crystal  space group  functional  result
BaFe2AsP  I4mm  r2SCAN  net magnetization 0.00 μ_B/atom
tetragonal Na4SiO4  No. 114  HSE06  calculated band gap E_g 5.10 eV
tetragonal Fe2VF6  No. 136  r2SCAN  ρ 4.22 g/cc; E_compound − E_competing phases 50 meV per atom; atomisation energy per atom 4.74 eV/atom
monoclinic K3LuCl6  No. 14  PBE  net magnetization 0.00 μ_B/atom
rhombohedral LiNdS2  No. 166  PBE  shear elastic modulus 22 GPa; Young's modulus (Y) 57 GPa
orthorhombic BaYb2NiO5  No. 71  HSE06  max. atomic moment 1.62 Bohr magnetons; magnetization 0.00 T; energy advantage of parallel spin alignment over the best alternative arrangement -150 meV per magnetic atom
monoclinic IrTcI4Cl2  No. 12  r2SCAN+rVV10  max. atomic moment 1.37 Bohr magnetons; magnetization 0.00 T; energy advantage of parallel spin alignment over the best alternative arrangement -5 meV per magnetic atom
LiU3Sb5  P63/mcm  r2SCAN+rVV10  net magnetization 0.26 μ_B/atom